DFT results

- bare Si(001) slab with the (2×1) reconstruction, band of the Si-Ge stretch of GeH3 bonded to Si (mixed with the motion of the slab's own bonds; one mode per cell) at the reacting site after the step GeH4(g) → GeH3* + H* (at the two atoms of one dimer (bare Si and bare Si)), cell area 2.4 nm²: DFT (PBEsol) (remark: not checked against measurements; the product may have lower forms; rough, from few k-points) infrared intensity (per cell, summed over both in-plane directions) 0.2 km/mol
- α-cristobalite SiO2(101) with 4.9 single silanols per nm², band of the Hf-O stretch of OH bonded to Hf (mixed with the motion of the slab's own bonds; the highest in wavenumber of 3 such; one mode per cell) at the reacting site before the step Hf-O-H* + GaMe3 → Hf-O-GaMe2* + CH4 (earlier: HfCl4 binds at O-H and loses Cl as HCl, then H2O replaces the grafted group's Cl with OH, releasing HCl (three times)), 1.6 nm² cell: rev-vdW-DF2 (remark: not checked against measurements; less sure, as it couples to atoms that were held) infrared intensity (per cell, field normal to the surface) 90 km/mol
- amorphous Si3N4 with 4.3 NH2 and 4.3 NH per nm², band of the rock of NH2 bonded to Si (mixed with the motion of the slab's own bonds; Si-N stretch of NH2 bonded to Si; the lower in wavenumber of 2 such; 4 modes per cell) at the reacting site before the step N-H* + HfCl4 → N-HfCl3* + HCl, 1.2 nm² cell: rev-vdW-DF2 (remark: not checked against measurements; one small patch, and a learned potential made the glass) infrared intensity (per cell, field normal to the surface) 33 km/mol